Computed values

| Crystal | Symmetry | System | Theory | Remark | Lowest resonant phonon-scattering frequency, sharp or broad, from the scattering phase shifts [THz] |
|---|---|---|---|---|---|
| rutile SnO2 | P42/mnm | Na replacing Sn, q = -3 | HSE06 (partly with r2SCAN force constants) + T-matrix | not checked against measurements; the defect's scattering is probably a little low; a charged defect's resonance can depend on the cell's size; the change in the bonds probably reaches beyond the atoms calculated | 3.1 |